Computed values

SrAu2Al2 [P4/nmm, no. 129], (1 0 0) facet, d_slab = 4.4 Å / DFT (PBEsol) (remark: doubtful) / density of states within about 0.2 eV of the Fermi energy: 0.534 states/eV per atom